With r2SCAN+rVV10, we obtain for a-Ge0.14Te0.73Se0.13 (remark: a learned potential made the glass; this method failed its lab check; its conductivities tend to be low) a k_AF (T = 600 K) of 0.131 W/m·K. Calculations on a-Si0.74Al0.26O1.87 with r2SCAN+rVV10 (remark: a learned potential made the glass; the cells have voids; this method failed its lab check; its conductivities tend to be low) yield a k_AF (T = 100 K) of 0.436 W/m·K, a k_AF (T = 150 K) of 0.613 W/m·K, a k_AF (T = 200 K) of 0.739 W/m·K, a k_AF (T = 250 K) of 0.832 W/m·K, a k_AF (T = 400 K) of 0.999 W/m·K and a k_AF (T = 500 K) of 1.06 W/m·K. With r2SCAN+rVV10, we obtain for amorphous Hf47Si31Zr22 oxide (remark: a learned potential made the glass; this method failed its lab check; its conductivities tend to be low) a k_AF (T = 600 K) of 0.872 W/m·K. With r2SCAN+rVV10, we obtain for amorphous B60C17N15H8 at 2.468 g/cm³ (remark: a learned potential made the glass; this method failed its lab check; its conductivities tend to be low) a k_AF (T = 600 K) of 2.41 W/m·K. Calculations on a-Zr0.85Hf0.15Ox with r2SCAN+rVV10 (remark: a learned potential made the glass; this method failed its lab check; its conductivities tend to be low) yield a k_AF (T = 100 K) of 0.472 W/m·K, a k_AF (T = 150 K) of 0.676 W/m·K, a k_AF (T = 200 K) of 0.823 W/m·K, a k_AF (T = 250 K) of 0.925 W/m·K, a k_AF (T = 400 K) of 1.08 W/m·K and a k_AF (T = 500 K) of 1.13 W/m·K. Calculations on a-Ge0.18As0.27Se0.55 with r2SCAN+rVV10 (remark: a learned potential made the glass; this method failed its lab check; its conductivities tend to be low) yield a k_AF (T = 600 K) of 0.147 W/m·K. Calculations on amorphous Sb16Te57S27 with r2SCAN+rVV10 (remark: a learned potential made the glass; this method failed its lab check; its conductivities tend to be low) yield a k_AF (T = 100 K) of 0.130 W/m·K, a k_AF (T = 150 K) of 0.136 W/m·K, a k_AF (T = 200 K) of 0.138 W/m·K, a k_AF (T = 250 K) of 0.139 W/m·K, a k_AF (T = 400 K) of 0.140 W/m·K and a k_AF (T = 500 K) of 0.141 W/m·K. With r2SCAN+rVV10, we obtain for amorphous Hf48Sr22Al20Ba10 oxide (remark: a learned potential made the glass; this method failed its lab check; its conductivities tend to be low) a k_AF (T = 600 K) of 0.734 W/m·K. Calculations on amorphous As33Ag17S50 with r2SCAN+rVV10 (remark: a learned potential made the glass; this method failed its lab check; its conductivities tend to be low) yield a k_AF (T = 600 K) of 0.214 W/m·K. Calculations on a-Sn0.15Si0.46Te0.39 with r2SCAN+rVV10 (remark: a learned potential made the glass; this method failed its lab check; its conductivities tend to be low) yield a k_AF (T = 100 K) of 0.137 W/m·K, a k_AF (T = 150 K) of 0.149 W/m·K, a k_AF (T = 200 K) of 0.155 W/m·K, a k_AF (T = 250 K) of 0.158 W/m·K, a k_AF (T = 400 K) of 0.163 W/m·K and a k_AF (T = 500 K) of 0.164 W/m·K. Calculations on a-C-H (26 at.% H, balance C, density 2.630 g/cm³) with r2SCAN+rVV10 (remark: a learned potential made the glass; the glass is under strong stress; this method failed its lab check; its conductivities tend to be low) yield a k_AF (T = 600 K) of 2.68 W/m·K. With r2SCAN+rVV10, we obtain for a-As–Te (20 at.% As and 80 at.% Te) (remark: a learned potential made the glass; this method failed its lab check; its conductivities tend to be low) a k_AF (T = 100 K) of 0.132 W/m·K, a k_AF (T = 150 K) of 0.136 W/m·K, a k_AF (T = 200 K) of 0.138 W/m·K, a k_AF (T = 250 K) of 0.138 W/m·K, a k_AF (T = 400 K) of 0.139 W/m·K and a k_AF (T = 500 K) of 0.139 W/m·K. Calculations on a-PbO–SiO2 (49.3 mol% PbO, 50.7 mol% SiO2) with r2SCAN+rVV10 (remark: a learned potential made the glass; this method failed its lab check; its conductivities tend to be low) yield a k_AF (T = 600 K) of 0.496 W/m·K. Calculations on a-As0.49Se0.51 with r2SCAN+rVV10 (remark: a learned potential made the glass; this method failed its lab check; its conductivities tend to be low) yield a k_AF (T = 100 K) of 0.136 W/m·K, a k_AF (T = 150 K) of 0.146 W/m·K, a k_AF (T = 200 K) of 0.150 W/m·K, a k_AF (T = 250 K) of 0.152 W/m·K, a k_AF (T = 400 K) of 0.154 W/m·K and a k_AF (T = 500 K) of 0.155 W/m·K. With r2SCAN+rVV10, we obtain for a-Si0.69Al0.2Zr0.11O1.9 (remark: a learned potential made the glass; this method failed its lab check; its conductivities tend to be low) a k_AF (T = 100 K) of 0.429 W/m·K, a k_AF (T = 150 K) of 0.594 W/m·K, a k_AF (T = 200 K) of 0.709 W/m·K, a k_AF (T = 250 K) of 0.792 W/m·K, a k_AF (T = 400 K) of 0.941 W/m·K and a k_AF (T = 500 K) of 0.995 W/m·K. With r2SCAN+rVV10, we obtain for a-Si0.83Zr0.17O2 (remark: a learned potential made the glass; this method failed its lab check; its conductivities tend to be low) a k_AF (T = 100 K) of 0.433 W/m·K, a k_AF (T = 150 K) of 0.589 W/m·K, a k_AF (T = 200 K) of 0.694 W/m·K, a k_AF (T = 250 K) of 0.770 W/m·K, a k_AF (T = 400 K) of 0.907 W/m·K and a k_AF (T = 500 K) of 0.956 W/m·K. With r2SCAN+rVV10, we obtain for a-Al0.49Zr0.2K0.17B0.14O1.43 (remark: a learned potential made the glass; this method failed its lab check; its conductivities tend to be low) a k_AF (T = 100 K) of 0.405 W/m·K, a k_AF (T = 150 K) of 0.554 W/m·K, a k_AF (T = 200 K) of 0.660 W/m·K, a k_AF (T = 250 K) of 0.736 W/m·K, a k_AF (T = 400 K) of 0.865 W/m·K and a k_AF (T = 500 K) of 0.907 W/m·K. Calculations on a-Zr0.81Y0.19O1.905 with r2SCAN+rVV10 (remark: a learned potential made the glass; this method failed its lab check; its conductivities tend to be low) yield a k_AF (T = 100 K) of 0.499 W/m·K, a k_AF (T = 150 K) of 0.706 W/m·K, a k_AF (T = 200 K) of 0.850 W/m·K, a k_AF (T = 250 K) of 0.949 W/m·K, a k_AF (T = 400 K) of 1.10 W/m·K and a k_AF (T = 500 K) of 1.15 W/m·K. Calculations on a-Si0.21Te0.27Se0.52 with r2SCAN+rVV10 (remark: a learned potential made the glass; this method failed its lab check; its conductivities tend to be low) yield a k_AF (T = 600 K) of 0.134 W/m·K. Calculations on a-B0.55C0.45 (density 1.719 g/cm³) with r2SCAN+rVV10 (remark: a learned potential made the glass; this method failed its lab check; its conductivities tend to be low) yield a k_AF (T = 100 K) of 0.383 W/m·K, a k_AF (T = 150 K) of 0.661 W/m·K, a k_AF (T = 200 K) of 0.921 W/m·K, a k_AF (T = 250 K) of 1.14 W/m·K, a k_AF (T = 400 K) of 1.56 W/m·K and a k_AF (T = 500 K) of 1.72 W/m·K. Calculations on a-Ge0.16Te0.09Se0.75 with r2SCAN+rVV10 (remark: a learned potential made the glass; this method failed its lab check; its conductivities tend to be low) yield a k_AF (T = 600 K) of 0.133 W/m·K. Calculations on a-HfSiOxNy (Hf:Si = 62:38, O:N = 50:50) with r2SCAN+rVV10 (remark: a learned potential made the glass; this method failed its lab check; its conductivities tend to be low) yield a k_AF (T = 600 K) of 0.798 W/m·K. Calculations on a-SiAlOxNy (Si:Al = 56:44, O:N = 91:9) with r2SCAN+rVV10 (remark: a learned potential made the glass; this method failed its lab check; its conductivities tend to be low) yield a k_AF (T = 100 K) of 0.460 W/m·K, a k_AF (T = 150 K) of 0.682 W/m·K, a k_AF (T = 200 K) of 0.842 W/m·K, a k_AF (T = 250 K) of 0.960 W/m·K, a k_AF (T = 400 K) of 1.16 W/m·K and a k_AF (T = 500 K) of 1.23 W/m·K. With r2SCAN+rVV10, we obtain for a-Hf0.6Al0.16Zr0.16Si0.08O1.92 (remark: a learned potential made the glass; this method failed its lab check; its conductivities tend to be low) a k_AF (T = 600 K) of 1.01 W/m·K.